DFT results

Sc5ZrAu4 (space group P4/mmm), (101) surface, 9.8 Å film; LDA (remark: doubtful: it includes the strain energy of another functional's geometry); surface energy: 1.7 J/m2